DFT results

When Cl on O's site in Cs3IO5 [Cmcm] (site 8g at 0.19 0.75 0.25) is calculated with DD-RSH-CAM, the transition level above valence band (+1/0) is 3.22 eV, the transition level below conduction band (+1/0) is 3.35 eV, the transition level above valence band (0/-1) is 4.26 eV and the transition level below conduction band (0/-1) is 2.31 eV.